Computed values

Crystal, Method, Remark, Energy of the substitutional Zr above the most stable state of Zr there [eV], Energy of the pair of substitutional Zr and a vacancy on Mo sites above the most stable state of Zr there [eV]
Zr diffusion in the Mo bulk, RPBE, the same calculation in r2SCAN missed its lab check, 0.00, 2.60